Calculated properties

Li7O2Cl3 (I4/mmm) by r2SCAN with spin–orbit coupling -> magnitude of the valence-band spin splitting 0.00 meV, valence-band spin-splitting constant 0.00 eV Å, conduction-electron spin splitting 0.00 meV, conduction-band spin-splitting constant α 0.00 eV Å
InKSb (C2/m) by r2SCAN with spin–orbit coupling -> magnitude of the valence-band spin splitting 0.00 meV, valence-band spin-splitting constant 0.00 eV Å, conduction-electron spin splitting 0.00 meV, conduction-band spin-splitting constant α 0.00 eV Å